Computed values

Formula, Space group, Theory, Result
Y3TaO7(010) deposited on cadmium diphosphide (100), -, r2SCAN+rVV10 with HSE06 band edges, valence band lineup (Y3TaO7 measured from CdP2) -2.06 eV; conduction band lineup (Y3TaO7 measured from CdP2) 0.893 eV
anti-anatase-type dimolybdenum nitride (100) covered by indium(101), -, r2SCAN+rVV10, interfacial work of separation 2.14 J/m²; interfacial work of adhesion (bounded above by 2γ of the metal) 1.03 J/m²; equilibrium wetting angle θ_eq 0 deg; interfacial separation 2.37 angstrom
zinc hexafluorostannate (01-12)/trigonal silicon nitride (10-10) interface, -, r2SCAN+rVV10, interfacial work of separation 2.25 J/m²; minimum distance across the interface d_min 1.57 angstrom; interfacial dipole 1.09 eV
diiridium phosphide (111)/V3Sn(111) interface, -, r2SCAN+rVV10, interfacial work of separation 5.00 J/m²; minimum distance across the interface d_min 2.49 angstrom; Φ(Ir2P) − Φ(V3Sn) 1.15 eV
Ti4ZnGa3, Fmmm, DFT (r2SCAN), E_f -0.5 eV/atom
F-43m ZnTe(110) on Fm-3m CaSe(100), -, r2SCAN+rVV10, interfacial work of separation 0.390 J/m²; minimum distance across the interface d_min 2.55 angstrom; interfacial dipole 0.938 eV
I-42d CuInTe2(110) on Aea2 Si2CN4(100), -, r2SCAN+rVV10, interfacial work of separation 0.692 J/m²; minimum distance across the interface d_min 2.06 angstrom; interfacial dipole -0.876 eV
calcium telluride (100) deposited on silica(001) (P41212), -, r2SCAN+rVV10 with HSE06 band edges, valence band lineup (CaTe measured from SiO2) 4.46 eV; conduction band lineup (CaTe measured from SiO2) -1.07 eV